{"formula": "Zn2AlInN2O2", "sg": "Pc", "xc": "r2SCAN", "mean separation ⟨d⟩ between aluminum and its 4 closest neighbors [Å]": 1.881, "mean separation ⟨d⟩ between indium and its 4 closest neighbors [Å]": 2.113}
{"formula": "GaAlIn2S4", "sg": "C2, #5", "xc": "PBEsol", "mean separation ⟨d⟩ between aluminum and its 4 closest neighbors [Å]": 2.277}
{"formula": "In3AlGa3P2As5", "sg": "Cm", "xc": "HSE06", "mean separation ⟨d⟩ between aluminum and its 4 closest neighbors [Å]": 2.454, "mean separation ⟨d⟩ between gallium and its 4 closest neighbors [Å]": 2.468}
{"formula": "Zn2Al3GaSe4S4", "sg": "P222", "xc": "PBEsol", "mean separation ⟨d⟩ between aluminum and its 4 closest neighbors [Å]": 2.324}
{"formula": "Ga3AlZn4Ag4Te12", "sg": "P1, #1", "xc": "HSE06", "mean separation ⟨d⟩ between aluminum and its 4 closest neighbors [Å]": 2.642}
{"formula": "Ag2AlGaTe4", "sg": "Pc", "xc": "r2SCAN", "mean separation ⟨d⟩ between aluminum and its 4 closest neighbors [Å]": 2.665, "mean separation ⟨d⟩ between gallium and its 4 closest neighbors [Å]": 2.685}
{"formula": "In2Al4Te5Se", "sg": "Cm", "xc": "HSE06+D3", "mean separation ⟨d⟩ between aluminum and its 4 closest neighbors [Å]": 2.636}
{"formula": "GaAl2In2As4Sb", "sg": "Imm2, #44", "xc": "HSE06", "mean separation ⟨d⟩ between aluminum and its 4 closest neighbors [Å]": 2.525}
{"formula": "AlIn2TeSe2", "sg": "Cm, #8", "xc": "HSE06+D3", "mean separation ⟨d⟩ between aluminum and its 4 closest neighbors [Å]": 2.611}
{"formula": "InAlCr2Se6", "sg": "Cm, #8", "xc": "r2SCAN+rVV10", "mean separation ⟨d⟩ between aluminum and its 4 closest neighbors [Å]": 2.406, "mean separation ⟨d⟩ between indium and its 4 closest neighbors [Å]": 2.561}
{"formula": "GaAlNiY", "sg": "Cmc21, #36", "xc": "r2SCAN", "mean separation ⟨d⟩ between aluminum and its 4 closest neighbors [Å]": 2.492}
{"formula": "AlLaCaS4", "sg": "P21/m, #11", "xc": "HSE06", "mean separation ⟨d⟩ between aluminum and its 4 closest neighbors [Å]": 2.226}
{"formula": "ZnAl2SnN4", "sg": "Pm", "xc": "PBEsol", "mean separation ⟨d⟩ between aluminum and its 4 closest neighbors [Å]": 1.931}
{"formula": "Mg2Ga2AlVS6Se2", "sg": "Cm", "xc": "r2SCAN", "mean separation ⟨d⟩ between aluminum and its 4 closest neighbors [Å]": 2.294, "mean separation ⟨d⟩ between vanadium and its 4 closest neighbors [Å]": 2.333}
{"formula": "GaAl2N3", "sg": "Cc", "xc": "r2SCAN", "mean separation ⟨d⟩ between aluminum and its 4 closest neighbors [Å]": 1.889}
{"formula": "Ga6In3AlP10", "sg": "P1, #1", "xc": "HSE06", "mean separation ⟨d⟩ between aluminum and its 4 closest neighbors [Å]": 2.374}